ordered Ba<sub>0.5</sub>Sr<sub>0.5</sub>SeO<sub>3</sub> [R-3] was studied in SOGGA11, where its calculated largest energy gap near the Fermi level equals 4.720 eV and its calculated highest occupied to lowest unoccupied eigenvalue gap equals 4.720 eV.

Within r²SCAN, In2Al3P5 [C2] (remark: doubtful) is found to have an electron effective mass of 0.35 m0.

trigonal hafnium nitride (Hf$_2$N) [P$\bar{3}$m1] was studied in r²SCAN, where its volume per atom equals 15.5 Å^3/atom.

The (010) surface of ScAlGe [Cmcm] (9.8 Å film) was studied in PBEsol, where its near-Fermi-level density of states (DOS, window half-width ≈ 0.2 eV) equals 0.379 states/eV per atom.